1. gaseous WF5(NHMe), name: pentafluoro(methylamido)tungsten: ωB97X-D3(BJ) shortest W-F distance (center to ligand) 1.842 Å, longest W-F distance (center to ligand) 1.873 Å, W-N distance 1.922 Å, smallest F-W-F angle 84 degrees, largest F-W-F angle 170 degrees, smallest F-W-N angle 84 degrees
2. gaseous WF6(PMe3)⁻, doublet, in loosely held pieces, anion of: hexafluoro(trimethylphosphine)tungsten: ωB97X-D3(BJ) shortest W-F distance 1.894 Å, W-P distance 5.151 Å
3. gaseous WF4(OH), name: tetrafluoro(hydroxo)tungsten: ωB97X-D3(BJ) shortest W-F distance (center to ligand) 1.832 Å, longest W-F distance (center to ligand) 1.906 Å, W-O distance 1.857 Å, smallest F-W-F angle 90 degrees, largest F-W-F angle 180 degrees, smallest F-W-O angle 86 degrees
4. gaseous WF5(NHtBu): PBE0-D3(BJ) shortest W-F distance (centre to ligand) 1.836 Å, longest W-F distance (centre to ligand) 1.871 Å, W-N distance (centre to ligand) 1.923 Å, intrinsic atomic orbital charge on the central W 2.33 e, Bader charge on the central W 3.40 e